| compound | system | method | remark | result |
|---|---|---|---|---|
| an O vacancy near the interface of HfO2/SiO2 on Si(110) | 1.2 Å into the amorphous SiO2 from interface 1, the upper (110) face of Si against SiO2, at a site bonded to 2 Si | TASK | one site in one model; one charge is only metastable; the defect moves or rebonds away from this site; the same calculation in HSE06 missed its lab check | Fermi energy relative to the Si VBM at which charge states +2 and 0 are equally stable -0.76 eV; Fermi energy relative to the Si VBM at which charge states 0 and -1 are equally stable 1.22 eV |
| B on Si's site with added H near the interface of SiO2 on Si(001) (model 2) | 2.8 Å into the Si from interface 1 | HISS | one site in one model; one charge is only metastable; the same calculation in HSE06 missed its lab check | Fermi energy relative to the Si VBM at which charge states -1 and -2 are equally stable 1.95 eV |
| silicon vacancy (V_Si) in the vicinity of the Si(001)-Si4O5N2 interface | 0.6 Å on the Si side of interface 2, site with 2 O and 2 Si bonded neighbours | HISS | one site in one model; a metastable level in HSE06; a nearby site is lower; a lower state of another sort isn't counted; the defect moves or rebonds away from this site; includes a wider rearrangement of the stack; its rebonding leaves an atom further out short of a bond; the same calculation in HSE06 missed its lab check | Fermi energy relative to the Si VBM at which charge states 0 and -1 are equally stable 1.29 eV; Fermi energy relative to the Si VBM at which charge states -1 and -2 are equally stable 1.36 eV |
| interstitial hydrogen near the interface between Si3N4 and Si(111) | 0.6 Å from interface 1 in a-Si3N4, bonded to 1 N for q = +1 and to 1 Si for q = -1 | r2SCAN | one site in one model; one charge is only metastable; its rebonding leaves an atom further out short of a bond; its depth differs with its charge; the same calculation in HSE06 missed its lab check | Fermi energy relative to the Si VBM at which charge states +1 and 0 are equally stable 2.92 eV |